| Crystal | Symmetry | Case | Theory | Result |
|---|---|---|---|---|
| CuAu6Ga | I4/mmm | - | r2SCAN | E_f -0.06 eV atom⁻¹ |
| Ni3Sn2Se2 | R-3m | Sn-119 Moessbauer spectrometry | r2SCAN | site-averaged isomer shift δ_IS (CaSnO3 or SnO2 reference) 2.59 mm/s |